First-principles data

PBEsol ΔSCF on r2SCAN+rVV10 geometries predicts that a surface Al atom (bonded to 6 O; 3.3 Å below the surface's top heavy atom; one of 14 alike) of hydroxylated α-Al2O3(0001), with 5.1 terminal OH and 5.1 bridging OH per nm² (remark: its calibration, in a metal, may not carry over) has an E_B(Al 2p3/2) (E_vac = 0, calibrated to one experimental line) of 79.22 eV.